Calculated properties

With transition-state theory on optB88-vdW//r2SCAN+rVV10, we obtain for the reaction Hf(OtBu)4 → Hf(OtBu)3* + OtBu* (Hf(OtBu)4 = tetrakis(tert-butoxo)hafnium) at a full inhibitor layer of trimethoxy(propyl)silane (bound by Si(nPr)(OMe)3 → SiC6H15O3* + ½ H2; 1.9 per nm²), less one molecule per cell, on bare ruthenium(0001) (at a gas pressure of 10 Pa, in a 1.57 nm² simulation cell) (remark: not checked against measurements; the product can fall back, so it assumes a further step that takes 1 s; with estimated vibrations) a log₁₀ of the net reaction rate per surface site (s⁻¹) at 150 °C, side reactions ignored of -16.2, a log₁₀ of the net reaction rate per surface site (s⁻¹) at 250 °C, side reactions ignored of -16.1 and a log₁₀ of the net reaction rate per surface site (s⁻¹) at 350 °C, side reactions ignored of -16.3. Calculations on the reaction O-H* + WF6 → O-WF5* + HF on Cu2O(100) model of the Cu native oxide, with 5.6 bridging OH sites per nm² (at a gas pressure of 10 Pa, in a 1.43 nm² simulation cell) with transition-state theory on HSE06-D3(BJ)//r2SCAN+rVV10 (remark: r2SCAN+rVV10 missed its lab check on sticking probabilities) yield a log₁₀ of the net reaction rate per surface site (s⁻¹) at 150 °C, side reactions ignored of -0.9, a log₁₀ of the net reaction rate per surface site (s⁻¹) at 250 °C, side reactions ignored of -0.7, a log₁₀ of the net reaction rate per surface site (s⁻¹) at 350 °C, side reactions ignored of -0.6 and a log₁₀ of the net reaction rate per surface site (s⁻¹) at 450 °C, side reactions ignored of -0.5.